Task: estimate the DFT-r2SCAN result for the (100) surface of jeppeite (K2Ti6O13) (space group C2/m) (ending in half a plane of O over K).
Answer: surface energy 0.71 J/m2

Q: What does DFT-r2SCAN give for the (100) surface of Sr2ZnWO6 (space group I4/m) (ending in O over O)?
A: The surface energy is 1.05 J/m2.

Q: What does r2SCAN+rVV10 give for the (100) surface of Bi2In4S9 (space group P21/m) (ending in BiS3 over BiIn)?
A: The surface energy is 0.61 J/m2.

Q: What does r2SCAN+U give for a (11-20)-oriented AlF6Fe surface (space group #148) (top layer F, then F, F and FeAl)?
A: The surface energy is 0.91 J/m2.

Task: estimate the DFT-r2SCAN result for a (101)-oriented Co3Ga2Ge2 surface (space group #71) (top layer Ge, then Co).
Answer: surface energy 1.22 J/m2

Q: What does r2SCAN+rVV10 give for a (101)-oriented BiTe5Y5 surface (space group #12) (top layer BiTe5Y5, then BiTe5Y5)?
A: The surface energy is 0.58 J/m2.

Task: estimate the DFT-r2SCAN result for the (10-11) surface of SnV2O6 (space group P-31m) (ending in O over O and V).
Answer: surface energy 0.92 J/m2

Q: What does DFT-r2SCAN give for a (001)-oriented Au2Nb3 surface (space group #139) (top layer Au, then Nb)?
A: The surface energy is 1.62 J/m2.

Task: estimate the DFT-r2SCAN result for the (110) surface of LaPt (space group Cmcm) (ending in La over Pt).
Answer: surface energy 1.16 J/m2

Task: estimate the r2SCAN+rVV10 result for a (010)-oriented Ca2MgSb2 surface (space group #36) (top layer Ca, then Sb).
Answer: surface energy 0.80 J/m2

Task: estimate the r2SCAN+rVV10 result for a (010)-oriented La5P6Y surface (space group #12) (top layer La2P2, then LaYP2).
Answer: surface energy 1.41 J/m2

Q: What does DFT-r2SCAN give for a (10-1)-oriented double perovskite CaIrO6Sr2 surface (top layer O, then O)?
A: The surface energy is 1.27 J/m2.

Q: What does DFT-r2SCAN give for a (001)-oriented MgO32Si16 surface (space group #10) (top layer 2 O, then Si2O, Si2O and 2 O)?
A: The surface energy is 0.71 J/m2.

Task: estimate the DFT-r2SCAN result for a (101)-oriented CuO surface (space group #131) (top layer O, then 2 Cu).
Answer: surface energy 0.96 J/m2

Q: What does DFT-r2SCAN give for a (100)-oriented GeHfS surface (space group #129) (top layer half a layer of GeHfS, then GeHfS)?
A: The surface energy is 1.24 J/m2.

Task: estimate the DFT-r2SCAN result for a (131)-oriented AuIr2Zn3 surface (space group #65) (top layer AuIr2Zn3, then AuIr2Zn3).
Answer: surface energy 1.67 J/m2

Task: estimate the DFT-r2SCAN result for a (10-11)-oriented Al3RuSc2 surface (space group #194) (top layer half a layer of Ru, then 2 Al).
Answer: surface energy 1.84 J/m2

Task: estimate the DFT-r2SCAN result for the (0001) surface of dolomite CaMg(CO3)2 (space group R-3) (ending in half a plane of Ca over CO3).
Answer: surface energy 0.90 J/m2

Q: What does r2SCAN+U give for a (101)-oriented O8SrV3 surface (space group #12) (top layer 2 O, then 2 O and V)?
A: The surface energy is 0.46 J/m2.

Q: What does DFT-r2SCAN give for a (101)-oriented AgCu2PSe4 surface (space group #121) (top layer half a layer of Ag, then Se)?
A: The surface energy is 0.31 J/m2.

Q: What does DFT-r2SCAN give for the (111) surface of VFe (space group Pm-3m) (ending in half a plane of V over Fe)?
A: The surface energy is 2.81 J/m2.

Q: What does r2SCAN+rVV10 give for a (10-1)-oriented C7H14AgF3O3S4Si surface (space group #4) (top layer F, then 2 H (out of H4F), half a layer of H2C4O2, O, H2F (out of H4F), SF, S, C and 2 H)?
A: The surface energy is 0.15 J/m2.

Task: estimate the DFT-r2SCAN result for a (10-11)-oriented OZr4 surface (space group #148) (top layer Zr, then Zr, Zr, O, Zr, Zr, Zr and O).
Answer: surface energy 1.96 J/m2

Task: estimate the DFT-r2SCAN result for a (100)-oriented AlCl4Li surface (space group #14) (top layer Cl, then Cl and Al).
Answer: surface energy 0.11 J/m2

Q: What does DFT-r2SCAN give for the (011) surface of Y3Ga9Al2 (space group Immm) (ending in half a plane of Ga over Ga and Y)?
A: The surface energy is 0.76 J/m2.

Task: estimate the DFT-r2SCAN result for a (101)-oriented AuBa surface (space group #62) (top layer Ba, then AuBa).
Answer: surface energy 0.50 J/m2

Q: What does DFT-r2SCAN give for a (001)-oriented AlCo2GaIr2Ti2 surface (space group #115) (top layer half a layer of TiGa, then CoIr)?
A: The surface energy is 2.80 J/m2.

Task: estimate the DFT-r2SCAN result for a (11-1)-oriented C2DyKO6 surface (space group #15) (top layer O (out of CO2), then CO (out of CO2) and K).
Answer: surface energy 0.64 J/m2

Task: estimate the DFT-r2SCAN result for the (001) surface of AgOF (space group P-1) (ending in half a plane of O over half a plane of O and Ag).
Answer: surface energy 0.09 J/m2

Q: What does DFT-r2SCAN give for a (100)-oriented orthorhombic Al2Mo3O12 surface (top layer O, then O and MoO)?
A: The surface energy is 0.41 J/m2.

Q: What does DFT-r2SCAN give for a (110)-oriented pyrochlore O7Ru2Y2 surface (top layer half a layer of YRu, then 2 O)?
A: The surface energy is 1.65 J/m2.

Task: estimate the DFT-r2SCAN result for a (100)-oriented NaNdO2 surface (space group #141) (top layer NaNdO2, then NaNdO2).
Answer: surface energy 0.76 J/m2